Computed values

monoclinic ScGaAl8N10 (scandium gallium aluminum nitride) (Cm) | BEEF-vdW | ΔE_mix vs. Imm2 GaAl4N5 and Imm2 ScAl4N5: 3.195 meV per atom